{"compound": "orthorhombic scandium niobium nitride (Sc3NbN4)", "space_group": "Cmmm", "method": "SevenNet-0 (machine-learned potential)", "VRH shear modulus G [GPa]": 100.1, "Young's modulus E in the Hill approximation [GPa]": 265.2, "Poisson's ratio ν_H in the Hill approximation": 0.325, "speed of sound (longitudinal, polycrystalline) [km s⁻¹]": 8.556, "aggregate shear-wave velocity V_S [km s⁻¹]": 4.355, "Debye temperature from elastic constants [K]": 650.1}
{"compound": "Sr2TiNbO6", "space_group": "I4/m", "method": "PET-OMAD-S (machine-learned potential)", "VRH shear modulus G [GPa]": 90.95, "Young's modulus E in the Hill approximation [GPa]": 231.8, "elastic stiffness constant C11 [GPa]": 274.7, "elastic stiffness constant C12 [GPa]": 100.6, "elastic stiffness constant C13 [GPa]": 115.5, "elastic stiffness constant C33 [GPa]": 340.4}
{"compound": "Y3NO3", "space_group": "R-3m", "method": "PET-OMAD-S (machine-learned potential)", "VRH shear modulus G [GPa]": 46.75, "Young's modulus E in the Hill approximation [GPa]": 117.5, "elastic stiffness constant C11 [GPa]": 201.5, "elastic stiffness constant C12 [GPa]": 107.8, "elastic stiffness constant C13 [GPa]": 48.46, "elastic stiffness constant C33 [GPa]": 65.71}
{"compound": "rhombohedral TiAs2S6", "space_group": "R3", "method": "PET-OMAD-S+D3(BJ) (machine-learned potential)", "VRH shear modulus G [GPa]": 16.06, "Young's modulus E in the Hill approximation [GPa]": 36.14, "elastic stiffness constant C11 [GPa]": 45.40, "elastic stiffness constant C12 [GPa]": 8.26, "elastic stiffness constant C13 [GPa]": -0.21, "elastic stiffness constant C33 [GPa]": 39.67}
{"compound": "tetragonal Rb2K2OBr2", "space_group": "I4/mmm", "method": "BLYP+D3", "VRH shear modulus G [GPa]": 9.69, "Young's modulus E in the Hill approximation [GPa]": 24.65, "elastic stiffness constant C11 [GPa]": 36.04, "elastic stiffness constant C12 [GPa]": 10.64, "elastic stiffness constant C13 [GPa]": 8.88}
{"compound": "orthorhombic LaIrRh intermetallic", "space_group": "Imma", "method": "PET-OMat-S (machine-learned potential)", "VRH shear modulus G [GPa]": 50.93, "Young's modulus E in the Hill approximation [GPa]": 136.8, "Poisson's ratio ν_H in the Hill approximation": 0.343, "speed of sound (longitudinal, polycrystalline) [km s⁻¹]": 4.123, "aggregate shear-wave velocity V_S [km s⁻¹]": 2.016, "Debye temperature from elastic constants [K]": 251.9}
{"compound": "Ag2PbTe3", "space_group": "Imm2", "method": "PET-OMat-S (machine-learned potential)", "VRH shear modulus G [GPa]": 7.96, "Young's modulus E in the Hill approximation [GPa]": 22.19, "Poisson's ratio ν_H in the Hill approximation": 0.394, "speed of sound (longitudinal, polycrystalline) [km s⁻¹]": 2.695, "aggregate shear-wave velocity V_S [km s⁻¹]": 1.125, "Debye temperature from elastic constants [K]": 115.3}
{"compound": "monoclinic gold cadmium aluminum telluride (AuCdAlTe3)", "space_group": "Cm", "method": "MACE-MPA-0 (machine-learned potential)", "VRH shear modulus G [GPa]": 12.42, "Young's modulus E in the Hill approximation [GPa]": 33.92, "Poisson's ratio ν_H in the Hill approximation": 0.365, "speed of sound (longitudinal, polycrystalline) [km s⁻¹]": 3.111, "aggregate shear-wave velocity V_S [km s⁻¹]": 1.433, "Debye temperature from elastic constants [K]": 150.0}